Simulation summary

formula	space group	case	theory	result
BiO6RhRu	P21/c	-	r2SCAN+rVV10	theoretical density 8.13 g/cm³; energy relative to the most stable decomposition products 47 meV/atom; E_coh 4.70 eV per atom; density of states at the Fermi level 0.27 per eV per atom
O6Rh3Sc	Pc	spin polarization neglected	DFT-r2SCAN	theoretical density 7.20 g/cm³; E_coh 5.35 eV per atom
AlHfO6V	P21/c	-	DFT-r2SCAN	theoretical density 4.95 g/cm³; energy relative to the most stable decomposition products 23 meV/atom; E_coh 6.67 eV per atom
GaIn2Mg	P1	-	DFT-r2SCAN	theoretical density 5.48 g/cm³; energy relative to the most stable decomposition products 23 meV/atom; E_coh 2.42 eV per atom; density of states at the Fermi level 0.27 per eV per atom
Bi2Cu2Se5	P-3m1	-	r2SCAN+rVV10	theoretical density 7.00 g/cm³; energy relative to the most stable decomposition products 24 meV/atom; E_coh 3.29 eV per atom; density of states at the Fermi level 0.15 per eV per atom
Ag3Ge2	Imma	-	DFT-r2SCAN	theoretical density 7.94 g/cm³; energy relative to the most stable decomposition products 21 meV/atom; E_coh 3.25 eV per atom; density of states at the Fermi level 0.17 per eV per atom
ZnCr2ZrSe6	Cm	-	r2SCAN+rVV10	theoretical density 5.50 g/cm³; energy relative to the most stable decomposition products 17 meV/atom; E_coh 4.20 eV per atom
Cd2SeTe	Pmc21	-	r2SCAN+rVV10	theoretical density 5.70 g/cm³; energy relative to the most stable decomposition products 11 meV/atom; E_coh 2.58 eV per atom
CCaFSc	P42/mmc	-	DFT-r2SCAN	theoretical density 3.17 g/cm³; energy relative to the most stable decomposition products 95 meV/atom; E_coh 5.46 eV per atom
BaNiO4Y	Pmmm	-	r2SCAN+U	theoretical density 6.28 g/cm³; energy relative to the most stable decomposition products 58 meV/atom; density of states at the Fermi level 0.14 per eV per atom
Rh6SbTa	Pmmn	-	DFT-r2SCAN	theoretical density 12.90 g/cm³; energy relative to the most stable decomposition products 39 meV/atom; E_coh 5.82 eV per atom; density of states at the Fermi level 0.71 per eV per atom
Ag2Mg3W5	Cmme	-	DFT-r2SCAN	theoretical density 11.88 g/cm³; energy relative to the most stable decomposition products 109 meV/atom; E_coh 5.05 eV per atom; density of states at the Fermi level 0.33 per eV per atom